Computed values

Task: estimate the HISS+SOC result for a (010) slab of BaPt2GeBi (P21/m, monoclinic) (slab thickness = 4.7 Å).
Answer: work function 2.8 eV

Q: What does HSE06 give for RuCoNi (C2/m, monoclinic)?
A: The density of states within about 0.2 eV of the Fermi level is 0.330 states/eV per atom, the spin polarisation near the Fermi level is -16.92 % and the largest spin moment on one atom is 2.129 μB.

Q: What does WC give for a (001) slab of indium(III) phosphide (P42/mnm, tetragonal) (slab thickness = 6.2 Å)?
A: The calculated smallest direct gap is 0.424 eV.
In experiments on bulk InP (sphalerite, F-43m), the band gap is 1.35 eV (at Γ).

Q: What does r2SCAN give for a (10-10) slab of La2PtAs2 (P63/mmc, hexagonal) (slab thickness = 11.3 Å) (remark: doubtful)?
A: The work function is 3.1 eV.

Task: estimate the r2SCAN+SOC result for a (11-20) slab of LaPdP (P63/mmc, hexagonal) (slab thickness = 8.5 Å).
Answer: ionization potential 3.3 eV

Q: What does GAM give for a (010) slab of K3Na2I5 (Immm, orthorhombic) (slab thickness = 13.7 Å) (remark: doubtful: it includes the strain energy of another functional's geometry)?
A: The surface energy is 0.1 J/m².

Q: What does HSEsol give for a (100) slab of KGdPdO3 (C2/m, monoclinic) (slab thickness = 12.5 Å)?
A: The electron affinity is 1.9 eV.

Task: estimate the HSE06 result for Mg2Ac4Ni2O11N (Pm) (close pair) (remark: doubtful: it includes the strain energy of another functional's geometry).
Answer: interaction energy of the pair (negative for attraction) -4.138 eV

Q: What does PBEsol give for La4RhAg3 (Pmm2)?
A: The density of states within about 0.4 eV of the Fermi level is 0.912 states/eV per atom.

Q: What does r2SCAN give for a (100) slab of V3Ru5 (Pbam, orthorhombic) (slab thickness = 7.8 Å)?
A: The mean distance to the nearest neighbour is 2.413 Å, the distance between the film's outermost nuclei is 6.687 Å and the shortest distance between two atoms is 2.279 Å.

Task: estimate the PBEsol result for RbKNaSb (F-43m, cubic).
Answer: formation energy -0.4 eV per atom

Q: What does r2SCAN give for Pb6S5Se (C2/m)?
A: The calculated band gap is 0.7 eV.

Q: What does PBEsol give for neutral H at an interstitial site in La2Pd3AlSi4 (P-4m2, tetragonal) (40-atom cell, chemical potentials of the pure elements)?
A: The formation energy is 0.3 eV.

Q: What does HISS give for W6AgRh17 (C2)?
A: The density of states within about 0.4 eV of the Fermi level is 0.479 states/eV per atom.

Q: What does BEEF-vdW give for Au on the Be site in Be2Zn2STe3 (P-4m2, tetragonal) (site fraction 1/8)?
A: The substitution energy is 1.2 eV.

Task: estimate the r2SCAN+SOC result for Pb substituting for Bi (site 2 of 3) in Sc3Bi2Se (C2/m) (1 in 12).
Answer: density of states within about 0.4 eV of the Fermi level 0.429 states/eV per atom

Q: What does SevenNet-l3i5 (machine-learned potential) give for neutral N at an interstitial site in Ta2W3Mo2 (C2/m, monoclinic) (28-atom cell, chemical potentials of the pure elements)?
A: The formation energy is -0.1 eV.

Task: estimate the PBEsol+DMFT result for V substituting for Ta (site 2 of 4) in Ta4WC2N3 (P3m1) (1 in 16).
Answer: largest lasting moment of a d shell in the paramagnet 0.237 μB and largest instantaneous moment of a d shell 1.720 μB

Q: What does HSE06 give for Co substituting for Ni (site 4 of 6) in Mn4FeNi15 (P4/mmm) (6.67% Co) (remark: doubtful: the cell isn't fully relaxed)?
A: The density of states within about 0.4 eV of the Fermi level is 0.237 states/eV per atom, the spin polarisation near the Fermi level is -3.07 %, the net spin moment of the cell is 31.29 μB and the largest spin moment on one atom is 3.974 μB.

Task: estimate the LAK result for a neutral In antisite on the Al site in InGa2AlSb4 (I-42m, tetragonal) (32-atom cell, chemical potentials of the pure elements) (remark: doubtful: it includes the strain energy of another functional's geometry).
Answer: formation energy 0.2 eV

Q: What does PBEsol give for CdSnS2 (P63mc, hexagonal)?
A: The elastic constant C13 is 26.45 GPa, the elastic constant C33 is 92.82 GPa, the elastic constant C44 is 9.12 GPa, the Poisson's ratio (Hill average) is 0.376, the longitudinal speed of sound in a polycrystal is 3.387 km/s and the transverse speed of sound in a polycrystal is 1.510 km/s.

Task: estimate the HSE06 result for Ir7SbSi10 (P1, triclinic) (long dopant–dopant distance) (remark: doubtful: the cells may differ in a second way, such as a distortion that only some of them made, so their differences needn't come from the stated change).
Answer: density of states within about 0.4 eV of the Fermi level 0.167 states/eV per atom

Q: What does r2SCAN give for D022 VAl3 (I4/mmm)?
A: The density of states within about 0.4 eV of the Fermi level is 0.250 states/eV per atom.

Q: What does r2SCAN give for the (110) surface of HfNbIn (I4mm) (12.5 Å film)?
A: The surface energy is 1.8 J/m².